DFT results

compound  space group  functional  result
B19 MoRh  No. 51  DFT (r2SCAN)  Mo a-axis RMS displacement at 298 K 0.064 Å; rms displacement u_rms of Mo along [010] at T = 298 K 0.058 Å; u_rms of Mo along c at 298 K 0.055 Å; Rh a-axis RMS displacement at 298 K 0.057 Å; rms displacement u_rms of Rh along [010] at T = 298 K 0.051 Å; u_rms of Rh along c at 298 K 0.056 Å
inverse spinel copper cobaltite  No. 74  r²SCAN+U  Cu a-axis RMS displacement at 298 K 0.060 Å; rms displacement u_rms of Cu along [010] at T = 298 K 0.058 Å; u_rms of Cu along c at 298 K 0.058 Å; Co a-axis RMS displacement at 298 K 0.059 Å; rms displacement u_rms of Co along [010] at T = 298 K 0.061 Å; u_rms of Co along c at 298 K 0.059 Å